DFT results

rev-vdW-DF2 gives the reaction RuH2* → RuH* + H* on Al/Ru-terminated RuAl(110) a ruthenium-hydrogen distance in the activated complex (bond being broken) of 1.97 angstrom, a rigid-slab imaginary frequency at the first-order saddle point, given as a positive number of 308 1/cm, a net Bader charge of the adsorbate at the transition state of -1.17 e and a zero-point vibrational energy correction to the forward reaction barrier of -0.04 eV.